According to r2SCAN, SrLa2SnO6 in R3 (+1% biaxial strain in the (0001) plane) has a directionally averaged hole effective mass (harmonic mean) of 1.608 m0, an E_strained − E_unstrained of 2.181 meV per atom and an average in-plane stress (σxx + σyy)/2 (tensile > 0) of 2.359 GPa.
According to HSE03, NbSb in P213 has a density of states N(E) averaged over approximately EF ± 0.2 eV of 0.643 states/eV per atom, a modulus of rigidity (Hill average) of 81.55 GPa, an aggregate Young's modulus Y (VRH) of 207.3 GPa, a C11 of 265.1 GPa, a C12 of 93.67 GPa and a C44 of 78.87 GPa.
At the r2SCAN level, Sr3ZnO4 in Amm2 shows an energy at which optical absorption first reaches 10 per micrometre of 3.428 eV, a reflectance at 589 nm of 10.91 %, a real refractive index (589 nm) of 1.986, an extinction coefficient at 589 nm of 0.002, a real refractive index (193 nm) of 2.015 and an extinction coefficient at 193 nm of 0.877.
According to rev-vdW-DF2, B4 magnesium selenide (-2.25% uniaxial strain along [1-100]) has a calculated band gap of 2.62 eV. When unstrained MgSe (zinc blende, F-43m) is measured, the band gap is 4.05 eV (300 K).
At the PBEsol level, UCo6Ge6 in P6/mmm (+0.8% uniaxial strain along [11-20]) shows a lattice constant a of 5.026 Å, a c-axis lattice parameter of 7.796 Å, a ρ of 9.954 g/cm³, an average nearest-neighbor distance of 2.442 Å, a shortest Co–neighbor distance in the first coordination shell of 2.420 Å and a longest Co–neighbour distance in the first coordination sphere of 2.639 Å.
According to HSE06, BaFeSbO6 in P312 (spins ferromagnetic) has a calculated band gap of 2.51 eV.
At the HSE06+D3 level, HfSn2Se6 in R-3 shows a calculated direct gap Eg,dir of 1.263 eV.
At the r²SCAN+D3(BJ)-ATM level, tantalum diselenide in R3m (at 6 GPa) shows a density of states N(E) averaged over approximately EF ± 0.2 eV of 0.731 states/eV per atom and an average band velocity magnitude at EF of 3.022 10⁵ m/s.